DFT results

We ran DSH on RbC2N2Br [C2/m] (-2.25% biaxial strain in the (001) plane) and found that its calculated band-gap energy is 9.4 eV.